Simulation summary

amorphous MoO3 with 4.1 OH per nm² (a model of molybdenum's native oxide), bis(ethylcyclopentadienyl)ruthenium adsorbed on a full inhibitor layer of ethanol (bound by EtOH + OH* → C2H5O* + H2O; 3.4 per nm²), less one molecule per cell,, 1.46 nm² cell, gas at 10 Pa by transition-state theory on rev-vdW-DF2//r²SCAN+rVV10 (remark: not checked against measurements; one patch of a glass that a learned potential made; the adsorbed precursor is ionized, so this holds only at about one per cell; with estimated vibrations) → log10(equilibrium coverage) of the molecularly adsorbed species at 250 °C, as a fraction of sites and with reactions neglected -7.9
bare Cu(111), HfCl4 adsorbed on a full inhibitor layer of phenol (bound by phenol → C6H5O* + ½ H2; 4.7 per nm²), less one molecule per cell,, 1.48 nm² cell, gas at 10 Pa by transition-state theory on rev-vdW-DF2//r²SCAN+rVV10 (remark: not checked against measurements; the inhibitors move aside, over an unknown barrier; with estimated vibrations) → log10(equilibrium coverage) of the molecularly adsorbed species at 250 °C, as a fraction of sites and with reactions neglected -9.1
F-covered TiN(111) with all sites of the next N plane occupied by F, tetrakis(ethylmethylamido)hafnium adsorbed, 0.93 nm² cell, gas at 10 Pa by transition-state theory on optB88-vdW//r²SCAN+rVV10 (remark: not checked against measurements; crowded by its periodic images) → log10(equilibrium coverage) of the molecularly adsorbed species at 250 °C, as a fraction of sites and with reactions neglected -3.9
w-CoO(0001) with a bridging OH density of 5.7 × 10¹⁴ cm⁻² (Co native oxide model), HfCl4 adsorbed on a full inhibitor layer of 3-hexyne (bound by hexyne + H* → C6H11*; 2.8 per nm²), 1.40 nm² cell, gas at 10 Pa by transition-state theory on HSE06-D3(BJ)//r²SCAN+rVV10 (remark: not checked against measurements; with estimated vibrations) → log10(equilibrium coverage) of the molecularly adsorbed species at 250 °C, as a fraction of sites and with reactions neglected -9.2